Simulation summary

LaAuSi3 (No. 107) | r²SCAN | plasma frequency ω_p 5.05 eV | rms band velocity at the Fermi level 8.03 ×10⁵ m/s | ρ_0 × λ 17.0 ×10⁻¹⁶ Ω m² | min. plasma freq. 3.29 eV | maximum plasma frequency 5.73 eV | resistivity scaling figure of merit ρλ for the best axis 13.7 ×10⁻¹⁶ Ω m²
Zr2Mn4Al3C3 (No. 15) | r²SCAN | electron occupation of the 2p subshell per carbon atom 3.3 | band center ε_2p − E_F of occupied C states -4.28 eV
PdPaBr6 (No. 12) | r2SCAN+rVV10 | Pd–Br nearest-neighbor distance 2.61 Å | Pa–Br nearest-neighbor distance 2.67 Å
K3Ni2Cl7 (I4/mmm) | r2SCAN+U shifted to the HSE06 gap | direct absorption onset at α = 1 μm⁻¹ 4.17 eV | calculated energy difference ΔE (absorption onset minus band gap) 0.32 eV | direct absorption onset at α = 10 μm⁻¹ 4.31 eV | direct optical absorption coefficient α at λ = 589 nm 0.00 per μm | ideal solar cell efficiency η (thickness L = 0.5 μm, direct absorption) 0.0 %
ordered VW0.5Mo0.5 (No. 225) | r²SCAN | imaginary part of the interband dielectric function at 0.5 eV 45 | imaginary part of the interband dielectric function at 0.75 eV 30 | imaginary part of the interband dielectric function at 1 eV 28 | imaginary part of the interband dielectric function at 1.25 eV 25 | imaginary part of the interband dielectric function at 1.5 eV 27 | imaginary part of the interband dielectric function at 2 eV 26
PbBPO5 (P3121) | r²SCAN | elastic stiffness C11 166 GPa | elastic stiffness C12 72.1 GPa | elastic stiffness C13 51.2 GPa | elastic stiffness C33 238 GPa | elastic stiffness C44 39.3 GPa | elastic stiffness C14 0.9 GPa
Ba4MnPa3O12 (No. 229) | r²SCAN | magnitude of the Mn spin magnetic moment with spin-orbit coupling 4.27 μ_B | magnitude of the Pa spin magnetic moment with spin-orbit coupling 0.24 μ_B | total spin magnetization with SOC 5.89 μB per formula unit
BaSr2VF8 (P2/m) | r2SCAN+U | m*_DOS (electrons) 0.62 m_e | CB effective density of states at room temperature 1.2e+19 per cm³ | separation between the lowest conduction band and the next one of the same spin 0.82 eV | valence band DOS mass 30 m_e | valence-band effective DOS at room temperature 4.1e+21 per cm³ | energy separation to the next valence band of the same spin 0.19 eV